DFT results

## YCd4SbS3O (Pmmm)
GGA-PBE results
remark: doubtful: the cell and its end members may not have kept one structure
energy of mixing from YCd4SbO4 and YCd4SbS4 in the P4/mmm structure: 47.41 meV/atom